Computed values

P substituting for Ti at the coincidence interface of C54 TiSi₂(001) with Ru(0001), one solute atom per 0.79 nm², matched at 1:3 surface cells, rotated by 29.9°, Ru strained by 2% and 1.4%, with a the shortest axis and c the longest by r2SCAN (remark: not checked against measurements; an idealized interface, with no sites tried inside the Ru; the conductor would break within itself first) -> energy to move a solute from a substitutional site in bulk TiSi₂ to the TiSi₂ fracture surface (negative if bound) -3.85 eV